MnHfO3 (space group R3c)
functional: r2SCANh
largest atomic moment: 4.15 μB
magnetisation: 0.00 T
lead of parallel spins over the best other order: -30 meV per magnetic atom

V7BeAg8F48 (space group No. 12)
functional: DFT-r2SCAN
remark: the magnetic order is undecided
largest atomic moment: 0.33 μB
magnetisation: 0.04 T
size of the spin polarisation at Fermi level: 100 %
lead of parallel spins over the best other order: 1 meV per magnetic atom